First-principles data

Calculations on three-coordinated vacancy in HfO2 (Δμ(O) = −3 eV) with r2SCAN (Freysoldt) yield a thermal ionization energy of the first trapped electron of 1.84 eV and a structural relaxation energy associated with the first electron of 1.11 eV.